First-principles data

Formula, Symmetry, Case, Functional, Remark, Result
"SnS, doped with 10^18.5 cm⁻³ Li, grown at 350 °C with anion share 1 and 10^−2 bar of hydrogen, annealed at 250 °C", -, -, our DFT code (r²SCAN), "hydrogen from H2 or its compound with the anion, whichever gives it the lower chemical potential; an upper limit", log10 of the compensating charge density in e/cm³ 12
cadmium tellurate (CdTeO4), "P2/c, monoclinic", (010) surface, r²SCAN+rVV10, -, VBM depth below vacuum 7.39 eV
AlGa3SbAs3, "P6_3mc, hexagonal", -, HSE, -, calculated electronic band gap 1.41 eV
TlBiCl6 (thallium bismuth chloride), "P312, trigonal", -, optB86b-vdW, -, net spin moment 0.00 μB per atom
CN-functionalized 3C-SiC(111) surface (Si face), -, -, VASP (PBE), counted from the hydrogen-terminated face, surface stress change -3.24 N/m
WO2I2, I4/mmm, -, vdW-DF-cx, -, enthalpy of formation -1.27 eV/atom
CsPdSb (cesium palladium antimonide), "P4/nmm, tetragonal", (001) surface, r²SCAN+rVV10, -, surface energy 0.15 J m-2
TlHgCl3 (thallium mercury chloride), "Pnma, orthorhombic", -, r²SCAN+rVV10, -, atomic volume 26.8 Å3/atom
"Si: silicon with 1 F and 2 Si added, structure b1df8e", -, -, our DFT code (PBEsol), -, energy relative to the starting structure 0.76 eV
titanium phosphide (TiP), "P6_3/mmc, hexagonal", -, GGA-PBEsol, -, net spin moment 0.00 μB per atom
Al4CuSb3Te2, "C2, monoclinic", -, GGA-PBE, -, crystallographic density Dx 4.47 g/cm^3; energy above the convex hull of competing phases 48 meV/atom; cohesive energy per atom 3.23 eV/atom
TlScS2 (thallium scandium sulfide), "P6_3/mmc, hexagonal", -, "the study of doping limits (r²SCAN+rVV10, against HSE06's band edges)", -, p-type doping limit above the VBM -1.10 eV; n-type doping limit below the conduction band minimum 0.31 eV
NV⁻ in 3C-SiC, -, -, VASP (PBE), -, D value 1680 MHz; non-axial zero-field splitting parameter E 2.22 MHz; C-13 Fermi contact constant AFC at C1 41.5 MHz; anisotropic hyperfine constant b of ¹³C at C1 22.0 MHz
trinickel tetrasulfide (Ni3S4), "Fd-3m, cubic", "(311) surface, spin polarization neglected", GGA-PBE, -, surface energy 0.66 J m-2
"solid solution of 39 mol% CuAlS2 in CuGaS2, Zn-doped at a level of 10^19 cm⁻³, after growth at 950 °C with anion share 1 and Cu share 1", -, -, VASP (PBEsol), -, log10 of the compensating charge density in e/cm³ 17.93; dopant supersaturation -0.577 eV
boron monoselenide (BSe), "P6_3mc, hexagonal", -, r²SCAN+rVV10, -, enthalpy of formation -0.23 eV/atom